When an O atom (neighbours Ga at 1.84 Å (which has 4 O), In at 2.15 Å (6 O), In at 2.18 Å (4 O); 3.61 Å from the defect) at an O vacancy holding one H (charge -1; as H on metal; the missing O was bonded to 2 In and 1 Ga; nearest metals In at 1.8 Å, Ga at 2.1 Å, In at 2.4 Å, In at 3.5 Å and Ga at 3.5 Å) in amorphous InGaZnO4 (cooled at 270 K/ps) is calculated with LAK ΔSCF on r2SCAN geometries (remark: not checked against measurements; a learned potential made the glass; it may ionize in a larger cell; metals trap two of the electrons, and in HSE06 such forms are almost never as stable as charge +1; without the cell's charged background, about 0.2 eV higher per unit of positive charge), the O 1s binding energy relative to the average for oxygen in the defect-free film is -0.74 eV.